Simulation summary

Formula	Case	Functional	Remark	Quadrupole coupling C_Q of ¹⁷O [MHz]
amorphous InGaZnO4	O atom (bonded to 1 In, 1 Ga and 2 Zn; 3.44 Å from the defect) at an O vacancy (charge 0; the missing O was bonded to 3 In and 1 Ga; nearest metals In at 1.8 Å, In at 2.0 Å, In at 2.2 Å, Ga at 2.4 Å and Ga at 3.3 Å)	HSE06 on r2SCAN geometries	such values missed their lab check; a learned potential made the glass	-0.35